SrPt4In (space group F-43m) by r²SCAN → N_4d(EF) of Sr in states/(eV·Sr atom) 0.092, N_5d(EF) of Pt in states/(eV·Pt atom) 0.33, N_5s(EF) of In in states/(eV·In atom) 0.067, N_5p(EF) of In in states/(eV·In atom) 0.12
Nb2N (space group Pnnm) by r²SCAN → Nb 4d electron count per atom (filled states) 3.9, occupied Nb 4d band centre relative to EF -2.90 eV, N 2p electron count per atom (filled states) 4.0, occupied N 2p band centre relative to EF -6.15 eV
K2ZnSi (space group Cmcm) by r²SCAN → modulus of rigidity (G) 9.9 GPa, Young's modulus 25.4 GPa, Poisson's ratio 0.28, mass density 2.34 g cm⁻³, inverse volume compressibility 19.1 GPa, universal anisotropic index 2.1
TiTaCo (space group No. 70) by r²SCAN → plasma frequency 2.38 eV, Fermi-surface rms average of vF 1.87 ×10⁵ m/s, ρλ 17.7 ×10⁻¹⁶ Ω m², min. plasma freq. 2.31 eV, max. plasma freq. 2.51 eV, resistivity × MFP along the best axis 15.6 ×10⁻¹⁶ Ω m²
Li5CrF8 (space group Cmmm) by r2SCAN+U → opposite-spin valence band edge below the VBM 2.13 eV, E_CBM(opposite spin) − E_CBM 0.67 eV
La2ZnScS5 (space group No. 36) by r²SCAN → average partial charge on lanthanum by Bader partitioning 1.84 e, average partial charge on zinc by Bader partitioning 0.91 e, average partial charge on scandium by Bader partitioning 1.78 e, average partial charge on sulfur by Bader partitioning -1.27 e
Ba3P (space group No. 166) by r2SCAN+rVV10 → plasma frequency 0.49 eV, Fermi-surface rms average of vF 1.82 ×10⁵ m/s, ρλ 410 ×10⁻¹⁶ Ω m², min. plasma freq. 0.06 eV, max. plasma freq. 0.60 eV, resistivity × MFP along the best axis 276 ×10⁻¹⁶ Ω m²
La2ZnSnBi3 (space group P-4m2) by r2SCAN+rVV10 → dip position in the reflection spectrum 690 nm, dip reflectivity R_dip 41 %
CeOsP2 (space group R-3m) by r²SCAN → calculated min. direct gap (incl. SOC) 0.34 eV
CsK2CdCl5 (space group No. 71) by r2SCAN+rVV10 shifted to the HSE06 gap → E_onset (direct absorption, α = 1/μm) 5.40 eV, calculated onset–gap separation (E_onset − E_gap) 0.30 eV, E_onset (direct absorption, α = 10/μm) 6.05 eV, α at 589 nm (direct transitions only) 0.00 per μm, maximum theoretical PV efficiency for a 0.5-micrometer-thick absorber (direct absorption only) 0.0 %
Ba2CoMoO6 (space group Fm-3m) by r2SCAN+U → modulus of rigidity (G) 68.3 GPa, Young's modulus 176 GPa, Poisson's ratio 0.29, mass density 6.56 g cm⁻³, inverse volume compressibility 140 GPa, universal anisotropic index 0.50
Ti2CuAl (space group No. 123) by r²SCAN → Ti 3d electron count per atom (filled states) 3.0, occupied Ti 3d band centre relative to EF -1.61 eV, Cu 3d electron count per atom (filled states) 9.6, occupied Cu 3d band centre relative to EF -3.34 eV, Al 3p electron count per atom (filled states) 2.6, occupied Al 3p band centre relative to EF -2.77 eV